First-principles data

- Na2HgSiS4 (I-42m, no. 121): r2SCAN calculated bandgap energy 1.6 eV
- Zr3PtGa5 (P-62m, no. 189): r2SCAN calculated bandgap energy 0.0 eV
- MoIr4Al5 (P4/mmm, no. 123): HSEsol calculated bandgap energy 0.0 eV
- MgSeO4 (I-4, no. 82): HSE06 calculated bandgap energy 6.3 eV
- Ga4P3Bi (P-43m): HSE06 calculated bandgap energy 0.7 eV
- SrFe2S4 (I4/m, no. 87), constrained to the BaFe2S4 lattice: HSE03 calculated bandgap energy 2.3 eV
- In2AlGaSe4 (P1): evGW@r²SCAN calculated bandgap energy 2.0 eV
- CdSnS2 (R-3m, no. 166): HISS calculated bandgap energy 0.8 eV